Task: estimate the DFT (r2SCAN) result for Rb2TiF6 (P63mc).
Answer: Raman shift of the strongest line 597 cm-1, area percentage of the strongest Raman peak 40, Raman scattering efficiency S of the strongest mode 46 ×10⁻⁹ per cm per sr, total Raman scattering efficiency 110 ×10⁻⁹ per cm per sr and mean optical dielectric constant 2.20

Task: estimate the r2SCAN+rVV10 and r2SCAN result for Au2O(SeO3)2 (#32).
Answer: Raman shift of the strongest line 474 cm-1, area percentage of the strongest Raman peak 26, Raman scattering efficiency S of the strongest mode 850 ×10⁻⁹ per cm per sr, total Raman scattering efficiency 3300 ×10⁻⁹ per cm per sr and mean optical dielectric constant 5.09

Task: estimate the r2SCAN+rVV10 and r2SCAN result for niobium oxide dibromide (#5).
Answer: Raman shift of the strongest line 508 cm-1, area percentage of the strongest Raman peak 30, Raman scattering efficiency S of the strongest mode 2600 ×10⁻⁹ per cm per sr, total Raman scattering efficiency 8600 ×10⁻⁹ per cm per sr and mean optical dielectric constant 5.43

Q: What does DFT (r2SCAN) give for CaGeS2 (Pmc21)?
A: The Raman shift of the strongest line is 143 cm-1, the area percentage of the strongest Raman peak is 61, the Raman scattering efficiency S of the strongest mode is 63000 ×10⁻⁹ per cm per sr, the total Raman scattering efficiency is 100000 ×10⁻⁹ per cm per sr and the mean optical dielectric constant is 9.62.

Task: estimate the DFT (r2SCAN) result for BaCa3Si10O6N12 (#1).
Answer: Raman shift of the strongest line 73 cm-1, area percentage of the strongest Raman peak 5, Raman scattering efficiency S of the strongest mode 7.4 ×10⁻⁹ per cm per sr, total Raman scattering efficiency 130 ×10⁻⁹ per cm per sr and mean optical dielectric constant 3.66

Q: What does r2SCAN+rVV10 and r2SCAN give for Ba2SiS4 (Pnma)?
A: The Raman shift of the strongest line is 422 cm-1, the area percentage of the strongest Raman peak is 30, the Raman scattering efficiency S of the strongest mode is 350 ×10⁻⁹ per cm per sr, the total Raman scattering efficiency is 1100 ×10⁻⁹ per cm per sr and the mean optical dielectric constant is 4.77.

Q: What does DFT (r2SCAN) give for Ba5HfN4F2 (Amm2)?
A: The Raman shift of the strongest line is 139 cm-1, the area percentage of the strongest Raman peak is 28, the Raman scattering efficiency S of the strongest mode is 1600 ×10⁻⁹ per cm per sr, the total Raman scattering efficiency is 5700 ×10⁻⁹ per cm per sr and the mean optical dielectric constant is 5.40.

Task: estimate the DFT (r2SCAN) result for LaMg2VN4 (#31).
Answer: Raman shift of the strongest line 820 cm-1, area percentage of the strongest Raman peak 18, Raman scattering efficiency S of the strongest mode 330 ×10⁻⁹ per cm per sr, total Raman scattering efficiency 1800 ×10⁻⁹ per cm per sr and mean optical dielectric constant 5.92